compound  symmetry  case  theory  remark  result
HfZrTiN3  Imm2, no. 44  neutral V_N defect (site 3 of 3), 30-atom cell  PBEsol  -  DOS within ~0.4 eV of EF 0.402 states/eV per atom
Al3B5As8  Cm  Si substituting for B (site 1 of 5), 10% Si  LDA  -  DOS within ~0.4 eV of EF 0.133 states/eV per atom
Ru2Al3  I4/mmm  -  PBE  -  DOS within ~0.4 eV of EF 0.314 states/eV per atom
rock-salt HfN  Fm-3m  C substituting for N, 1 in 16  PBE  -  DOS within ~0.4 eV of EF 0.283 states/eV per atom
Zr2Mo2C3Si  P6_3mc, no. 186  Sc_Zr defect (6-fold site), 25% Sc  PBE  -  DOS within ~0.4 eV of EF 0.401 states/eV per atom
Ga6N5P  P3m1  O substituting for N (site 3 of 5), 20% O  r2SCAN  -  DOS within ~0.4 eV of EF 0.119 states/eV per atom
fcc elemental magnesium  -  -  PBE  -  DOS within ~0.4 eV of EF 0.458 states/eV per atom
ordered Ta0.5Nb0.5Al5  P312, no. 149  Sn_Al defect (site 4 of 5), 2.5% Sn  PBE  doubtful  DOS within ~0.4 eV of EF 0.422 states/eV per atom
Ti2CGa MAX phase  -  Pb_Ga defect, 25% Pb  MS2  -  DOS within ~0.4 eV of EF 0.366 states/eV per atom
ZrNbSn4S6Se6  P3m1  -  optB88-vdW  -  DOS within ~0.4 eV of EF 0.166 states/eV per atom
PbSiGe2  Pmm2, no. 25  Sb_Pb defect, 1 in 8  r2SCAN  -  DOS within ~0.4 eV of EF 0.138 states/eV per atom
SrScIr4  F-43m  neutral Sr vacancy, 24-atom cell  PBE  -  DOS within ~0.4 eV of EF 0.747 states/eV per atom
ZrWCO  R3m  Ti substituting for Zr, 1 in 7  PBE  -  DOS within ~0.4 eV of EF 0.320 states/eV per atom
Ta3B4  Immm  -  AM05  -  DOS within ~0.4 eV of EF 0.265 states/eV per atom
Ti2VFe3  P-3m1, no. 164  -  WC  doubtful  DOS within ~0.4 eV of EF 0.786 states/eV per atom; spin polarization near the Fermi level 28.37 %
Be12Ta  C2/m, no. 12  neutral V_Be defect (12-fold site), 26-atom cell  revPBE  -  DOS within ~0.4 eV of EF 0.186 states/eV per atom
ZnSiPAs  R3m, no. 160  -  rev-vdW-DF2  -  DOS within ~0.4 eV of EF 0.260 states/eV per atom
ordered Ge0.2Sn0.8  C2/m, no. 12  -  rev-vdW-DF2  -  DOS within ~0.4 eV of EF 0.099 states/eV per atom
TaWSi4  Cmmm  -  r2SCAN  -  DOS within ~0.4 eV of EF 0.235 states/eV per atom
WSiC2  P3m1, no. 156  neutral Si_C defect (next to 4 Si), 32-atom cell  vdW-DF-C09  -  DOS within ~0.4 eV of EF 0.315 states/eV per atom
cuprostibite (dicopper antimonide)  -  -  LDA  -  DOS within ~0.4 eV of EF 0.288 states/eV per atom
Pd5PtZnAl  P4/mmm, no. 123  -  PBEsol  -  DOS within ~0.4 eV of EF 0.775 states/eV per atom; mixing energy relative to Pt6ZnAl and Pd6ZnAl in the P4/mmm structure -4.062 meV per atom
Pt3SiGe  Cmcm, no. 63  -  RPBE  -  DOS within ~0.4 eV of EF 0.382 states/eV per atom
Fe5Si3  P63/mcm  Co substituting for Fe (8-fold site), 1 in 20  PBEsol  -  DOS within ~0.4 eV of EF 0.866 states/eV per atom; spin polarization near the Fermi level -35.56 %; total spin moment per cell 27.94 μ_B; maximum site-projected spin moment 1.685 μ_B